First-principles data

r2SCAN+rVV10 run on bare CoO(100) surface, top Co atom (originally bonded to 5 O) carrying 1 CF3COO (the surface has 1 H on its O atoms), cell area 1.42 nm² finished: Co Bader charge = 1.34 e, total ligand charge from Bader analysis = -0.84 e, Δz of the Co atom (positive outward) = 0.10 Å, shortest bond distance from the Co atom to the surface = 2.05 Å, remaining back-bond count of the Co atom to the surface = 4